Computed values

Formula & Space group & Theory & Remark & Energy of mixing from CsGeI3 and KGeI3 in the R3m structure [meV/atom] \\
\hline
rhombohedral KCsGe$_2$I$_6$ & R3m, #160 & PET-MAD-S 1.6 (machine-learned potential) & doubtful: the cell and its end members may not have kept one structure & 1.031 \\